* Zr₂TiSiO₈ in Cmmm, #65, -2% [100] uniaxial strain: PBE longest distance from Si to its first shell of neighbours 1.869 Å, mean transverse strain 0.449 %
* Al4P3As in Amm2, +2% biaxial strain in the (001) plane: LDA hole mass (harmonic mean over directions) 0.281 m_e